Computed values

Calculations on AlB2-type NbB2 in P6/mmm (+2% uniaxial strain along [0001], other dimensions held) with DFT (r2SCAN) (remark: without LO-TO splitting) yield a highest zone-center phonon of 793 cm⁻¹.
With DFT (r2SCAN), we obtain for BaCa3 in Fm-3m a longitudinal speed of sound in a polycrystal of 3.187 km/s, a transverse speed of sound in a polycrystal of 1.793 km/s and an elastic Debye temperature of 164.4 K.